strontium zirconium titanium oxide (Sr2ZrTiO6) (space group C2/m, #12), Rb on the Sr site, sublattice concentration 1/6 by hybrid DFT (HSE06) (remark: doubtful: it includes the strain energy of another functional's geometry) -> ΔE_sub 5.8 eV
iron nickel zinc nitride (Fe2NiZnN) (space group P4/mmm, #123) by SevenNet-0 (machine-learned potential) -> elastic constant C44 23.83 GPa, ν (Hill average) 0.405
SiGeS4 (space group I41/a, #88) by r²SCAN+D3(BJ) -> me* 0.39 m₀
Pt4Cu (space group I4/m) by MEAM (force field) (remark: without LO-TO splitting) -> highest optical phonon frequency at Γ 172 cm-1
PtPdSn4 intermetallic (space group P4/mmm, #123), neutral Sn antisite on the Pt site, supercell of 24 atoms by rev-vdW-DF2 -> density of states within about 0.4 eV of the Fermi energy 0.425 states/eV per atom
yttrium vanadium germanide (YVGe) (space group P4/nmm, #129), (001) facet, slab thickness = 7.6 Å by DFT-PBEsol -> density of states within about 0.2 eV of the Fermi energy 1.143 states/eV per atom, highest spin magnetic moment among all atomic sites 0.000 μ_B
Co3Cu (space group P4/mmm), (110) surface, 3.5 Å film by DFT (r2SCAN) -> density of states within about 0.2 eV of the Fermi energy 0.852 states/eV per atom, degree of spin polarisation around EF -57.20 %, highest spin magnetic moment among all atomic sites 1.953 μ_B
MnRuCoGa intermetallic (space group F-43m, #216) by PBEsol+DMFT -> largest lasting magnetic moment of any d shell in the paramagnetic regime 3.122 μ_B, largest instantaneous d-shell moment m_inst 3.382 μ_B
RhSrO6I (space group P312, #149), neutral Rh self-interstitial, 27-atom cell, μi = μi(pure element) by r²SCAN+rVV10 (remark: doubtful: it includes the strain energy of another functional's geometry) -> ΔEf 3.0 eV
FeN4 (space group P-1), (110) surface, 3.6 Å film by DFT (r2SCAN) -> EA 4.8 eV
HfNb6Mo2 intermetallic, (001)-oriented film, approximately 9 Å thick, indexed in the ordered unit cell, with Ta on the outermost Nb sites by hybrid DFT (HSE06) -> E_vac − EF 3.7 eV
calcium tin telluride (Ca2SnTe3) (space group Immm, #71) by DFT (r2SCAN) -> cell volume per atom 33 Å³ per atom
GdAgSi (space group P-62m), Hf substituting for Gd, 1 in 9 by MACE-MPA-0 (machine-learned potential) -> ΔE_sub 0.8 eV
Al4Te3S3 (space group Cm, #8) by PET-OMat-S (machine-learned potential) -> isotropic aggregate VS 2.305 km s⁻¹, Debye temperature ΘD from the average sound velocity 248.3 K
Ti5InGa2 intermetallic (space group I4/mcm, #140), neutral In antisite on the Ti site (11-fold site), 32-atom cell, μi = μi(pure element) by DFT (r2SCAN) -> ΔEf 0.5 eV
magnesium iron carbide (MgFe3C) (space group R-3m, #166), O on the C site, sublattice concentration 1/7 by vdW-DF2 -> density of states within about 0.4 eV of the Fermi energy 0.965 states/eV per atom, degree of spin polarisation around EF -29.68 %, net spin magnetization integrated over the cell 26.23 μ_B, highest spin magnetic moment among all atomic sites 1.342 μ_B
Ba2Au4AgZn3 (space group C222), Sr substituting for Ba, 1 in 6 by DFT-PBEsol -> density of states within about 0.4 eV of the Fermi energy 0.418 states/eV per atom
strontium ruthenium silicide (SrRuSi3) (space group I4mm, #107), neutral Si antisite on the Ru site, supercell of 25 atoms by v2-sregTM -> density of states within about 0.4 eV of the Fermi energy 0.393 states/eV per atom
Y6RuIn2 (space group P-62m), neutral In-on-Y antisite (13-fold site), 54-atom cell by hybrid DFT (HSE06) -> density of states within about 0.4 eV of the Fermi energy 0.784 states/eV per atom
IrRhPd intermetallic (space group P-3m1, #164), neutral Ir antisite on the Pd site, supercell of 54 atoms by r²SCAN+rVV10 -> density of states within about 0.4 eV of the Fermi energy 1.184 states/eV per atom
Rh2LaB2N (space group I4/mmm, #139), S on the N site, sublattice concentration 1/5 by hybrid DFT (HSE06) -> ΔE_sub 0.9 eV
PtMn (space group P4/mmm), Si substituting for Pt, 1 in 16 by hybrid DFT (HSE06) -> net spin magnetization integrated over the cell 0.000 μ_B
IrPTe (space group Pca21, #29), (010) facet, slab thickness = 12.1 Å by hybrid DFT (HSE06) -> surface formation energy 0.9 J m-2
AlZnNO (space group Pca21, #29) by mBJ -> calculated E_gap 3.7 eV
Mn2FeSn3 intermetallic (space group Cmmm, #65) by DFT-PBEsol -> density of states within about 0.4 eV of the Fermi energy 0.533 states/eV per atom, degree of spin polarisation around EF -34.28 %, highest spin magnetic moment among all atomic sites 2.257 μ_B
hafnium titanium molybdenum silicide (HfTi4MoSi4) (space group P4/m, #83) by DFT-PBEsol -> E_f -0.8 eV per atom
BaPtBi (space group P-6m2), neutral Pt vacancy, 24-atom cell by DFT (r2SCAN) (remark: doubtful) -> density of states within about 0.4 eV of the Fermi energy 0.647 states/eV per atom
AlTaC2 (space group P3m1), Ga substituting for Al, 1 in 9 by MACE-MPA-0 (machine-learned potential) (remark: doubtful) -> ΔE_sub 1.3 eV
cesium magnesium tin telluride (Cs2MgSnTe4) (space group I-42m, #121), (100) facet, slab thickness = 13.6 Å by DFT-PBEsol -> ionization energy 5.3 eV
nickel silicide (Ni2Si) (space group P-62m, #189), (10-10) facet, slab thickness = 16.6 Å by r²SCAN+rVV10 (remark: doubtful: it includes the strain energy of another functional's geometry) -> surface formation energy 2.6 J m-2
Cr4Fe intermetallic (space group C2/m, #12), (100) facet, slab thickness = 11.5 Å by DFT (LDA) -> magnetic moment 0.4 μ_B/atom
Pd5Au3 intermetallic (space group Cmmm, #65) by DFT (r2SCAN) -> bulk modulus K 173 GPa